Calculated properties

* SnSi4 (Imma): PET-OMAD-S (machine-learned potential) (remark: without LO-TO splitting) ω_max(Γ) 483 cm-1
* TaPdAl (No. 107): SOGGA product of resistivity and electron mean free path in the ab plane 14.37 10⁻¹⁶ Ω m², ρ0λ along c 25.54 10⁻¹⁶ Ω m²
* LiICl₂ (No. 194): DFT (PBEsol) average volume per atom 26.4 Å³/atom
* CdSc₂S₄ (No. 111), using the CdAl₂S₄ cell parameters: N12 εs 9.3
* ReGa (P213): HSE06 hybrid DFT DOS within ~0.2 eV of EF 0.603 states/eV per atom
* Mg₂Zn₃Se₃S₂ (No. 8): DFT-LDA harmonic mean of the directional hole effective masses 0.362 m_0
* Cd₂Zn₃Al (No. 166), using the Mg₂Zn₃Al cell parameters: r2SCAN+D3(BJ) DOS within ~0.2 eV of EF 0.319 states/eV per atom
* SrCu₂O₂ (No. 141), +2% strain applied along the [001] axis: PET-OMAD-S (machine-learned potential) average volume per atom 14.2 Å³/atom